Calculated properties

| compound | case | method | remark | result |
|---|---|---|---|---|
| the reaction H2* → 2 H* on Mo(110) precovered with 1.1 C6H6 per nm² | 1.75 nm² cell | harmonic transition-state theory on r2SCAN+rVV10//rev-vdW-DF2 | the same calculation in rev-vdW-DF2 missed its lab check on clean surfaces' barriers | 200 °C forward rate constant, log10(k/s⁻¹) 13.0; 300 °C forward rate constant, log10(k/s⁻¹) 13.1; 400 °C forward rate constant, log10(k/s⁻¹) 13.1; log10 kb (s⁻¹ per site, unit coverages) at 300 °C 3.4; common logarithm of the reaction probability per surface collision from the gas phase at 300 °C, layer blocking not included 0.0 |
| elementary step CH2CC* + * → CH2C* + C* on Ru(0001) | - | harmonic transition-state theory on rev-vdW-DF2 | this method missed its lab check on barriers | 200 °C forward rate constant, log10(k/s⁻¹) 2.3; 300 °C forward rate constant, log10(k/s⁻¹) 4.1; 400 °C forward rate constant, log10(k/s⁻¹) 5.4; log10 kb (s⁻¹ per site, unit coverages) at 300 °C -0.6 |
| the reaction Ti(N(CH3)2)2(Cp)* → Ti(N(CH3)2)2* + (Cp)* on Si-terminated C54-TiSi2(111) | - | harmonic transition-state theory on optB88-vdW//rev-vdW-DF2 | the same calculation in rev-vdW-DF2 missed its lab check on barriers; the barrier may be too low, as DFT didn't follow the whole path; DFT didn't follow the whole path | 200 °C forward rate constant, log10(k/s⁻¹) 1.1; 300 °C forward rate constant, log10(k/s⁻¹) 3.4; 400 °C forward rate constant, log10(k/s⁻¹) 5.0 |
| the reaction CO2* → CO* + O* on Ir(111) precovered with 5.8 O per nm² | 1.03 nm² cell | harmonic transition-state theory on rev-vdW-DF2 | this method missed its lab check on clean surfaces' barriers; the barrier may be too high, as the path starts above the reactants' lowest state | 200 °C forward rate constant, log10(k/s⁻¹) 1.9; 300 °C forward rate constant, log10(k/s⁻¹) 3.4; 400 °C forward rate constant, log10(k/s⁻¹) 4.5; log10 kb (s⁻¹ per site, unit coverages) at 300 °C 3.0; common logarithm of the reaction probability per surface collision from the gas phase at 300 °C, layer blocking not included -8.8 |
| c-[C(CHC)CCCHCH]* → CCHCHC(C)CHC* on Rh(211) | - | harmonic transition-state theory on optB88-vdW//rev-vdW-DF2 | the same calculation in rev-vdW-DF2 missed its lab check on barriers | 200 °C forward rate constant, log10(k/s⁻¹) 7.9; 300 °C forward rate constant, log10(k/s⁻¹) 8.8; 400 °C forward rate constant, log10(k/s⁻¹) 9.5; log10 of the reverse rate constant in s⁻¹ at 300 °C 5.3 |